{"compound": "C-doped BAs (F-43m, 6.25% of As sites substituted, 2.3×10²¹ cm⁻³)", "system": "periodic neutral impurities, r2SCAN lattice of the undoped host, spin-orbit coupling neglected", "method": "LAK on r2SCAN geometries", "remark": "not checked against measurements", "VBM shift upon doping, with host-core alignment [eV]": 0.141, "fraction of spectral weight preserved at the valence band edge [%]": 96, "C character of the VBM [%]": 3.7, "host-core-aligned shift of the conduction band minimum (CBM) with doping [eV]": 0.136, "Bloch spectral weight of the CB edge [%]": 98, "projection of the CBM state onto C [%]": 0.6}
{"compound": "F-43m 3C-SiC with Mg impurities filling 3.12% of the C sites (N_Mg = 1.5×10²¹ cm⁻³)", "system": "non-SOC calculation, ordered array of charge-neutral dopants, undoped r2SCAN cell parameters, dopant point group 3m", "method": "HSE06 on r2SCAN geometries", "remark": "not checked against measurements; another form is close in energy, and other methods may prefer it", "VBM shift upon doping, with host-core alignment [eV]": -0.182, "fraction of spectral weight preserved at the valence band edge [%]": 79, "Mg character of the VBM [%]": 0.3, "host-core-aligned shift of the conduction band minimum (CBM) with doping [eV]": 0.013, "Bloch spectral weight of the CB edge [%]": 88, "projection of the CBM state onto Mg [%]": 2.9}
{"compound": "InN (space group P6_3mc) doped with 8.9×10²⁰ cm⁻³ of Te replacing 2.78% of the N atoms", "system": "periodic neutral impurities, r2SCAN lattice of the undoped host, spin-orbit coupling neglected", "method": "TASK on r2SCAN geometries", "remark": "not checked against measurements", "VBM shift upon doping, with host-core alignment [eV]": 0.014, "fraction of spectral weight preserved at the valence band edge [%]": 91, "Te character of the VBM [%]": 5.9, "host-core-aligned shift of the conduction band minimum (CBM) with doping [eV]": -0.033, "Bloch spectral weight of the CB edge [%]": 96, "projection of the CBM state onto Te [%]": 1.0}
{"compound": "heavily S-doped In2O3 (Ia-3) with 1.04% substitution on the O sublattice (4.8×10²⁰ cm⁻³)", "system": "periodic neutral impurities, r2SCAN lattice of the undoped host, spin-orbit coupling neglected", "method": "r2SCAN", "remark": "not checked against measurements", "VBM shift upon doping, with host-core alignment [eV]": -0.007, "fraction of spectral weight preserved at the valence band edge [%]": 95, "S character of the VBM [%]": 1.5, "host-core-aligned shift of the conduction band minimum (CBM) with doping [eV]": 0.043, "Bloch spectral weight of the CB edge [%]": 99, "projection of the CBM state onto S [%]": 0.6}
{"compound": "Zn2SnO4 (P4122) doped with 1.5×10^21 cm^-3 Ga on Zn sites (6.25% substitution)", "system": "charge-neutral periodic doping, site bonded to 6 oxygen atoms, cell fixed to the undoped r2SCAN lattice, dopant site symmetry 2, no spin-orbit interaction", "method": "TASK on r2SCAN geometries", "remark": "not checked against measurements; another form is close in energy, and other methods may prefer it", "VBM shift upon doping, with host-core alignment [eV]": -0.094, "fraction of spectral weight preserved at the valence band edge [%]": 92, "Ga character of the VBM [%]": 0.1, "host-core-aligned shift of the conduction band minimum (CBM) with doping [eV]": -0.172, "Bloch spectral weight of the CB edge [%]": 99, "projection of the CBM state onto Ga [%]": 2.5}
{"compound": "GaN (space group P6_3mc) doped with 6.1×10²⁰ cm⁻³ of B replacing 1.39% of the Ga atoms", "system": "periodic neutral impurities, r2SCAN lattice of the undoped host, spin-orbit coupling neglected", "method": "r2SCAN", "remark": "not checked against measurements", "VBM shift upon doping, with host-core alignment [eV]": 0.007, "fraction of spectral weight preserved at the valence band edge [%]": 98, "B character of the VBM [%]": 0.1, "host-core-aligned shift of the conduction band minimum (CBM) with doping [eV]": -0.015, "Bloch spectral weight of the CB edge [%]": 99, "projection of the CBM state onto B [%]": 0.4}
{"compound": "InGaZnO4 (R3m) with Zr on 4% of the In sites (4.9×10²⁰ cm⁻³)", "system": "crystal with Ga and Zn in separate layers, periodic array of neutral dopants, at the undoped r2SCAN lattice, no spin-orbit coupling", "method": "r2SCAN", "remark": "not checked against measurements", "VBM shift upon doping, with host-core alignment [eV]": -0.003, "fraction of spectral weight preserved at the valence band edge [%]": 99, "Zr character of the VBM [%]": 0.0, "host-core-aligned shift of the conduction band minimum (CBM) with doping [eV]": 0.024, "Bloch spectral weight of the CB edge [%]": 99, "projection of the CBM state onto Zr [%]": 0.3}